Computed values

Cd3B2O6 in P-1, neutral Cd vacancy (site 3 of 3), 44-atom cell, from the pure elements
functional: PBEsol
remark: doubtful: the cell isn't fully relaxed
E_form: 4.65 eV